Computed values

Ca2 Cd1 Ge2 Hg1 (#115) by LAK (remark: doubtful: it includes the strain energy of another functional's geometry) -> excess enthalpy over a mechanical mixture of P4/nmm CaHgGe and P4/nmm CaCdGe -2.629 meV atom⁻¹